When the reaction Ga(SCH3)3* + 3 H* (on O) → Ga vacancy holding 3 H + Ga(SCH3)3(g) at a top Ga atom (originally bonded to 3 O) on bare β-Ga2O3(010) (1.37 nm² cell) is calculated with rev-vdW-DF2//r²SCAN+rVV10 (remark: not checked against measurements; a state may be metastable; the surface is metastable, as it has a lower form), the etch product desorption energy is 3.62 eV. We ran RPBE+D4 on C diffusion in the Rh bulk (remark: the same calculation in r2SCAN missed its lab check) and found that its E<sub>mig</sub> (interstitial C) is 1.83 eV.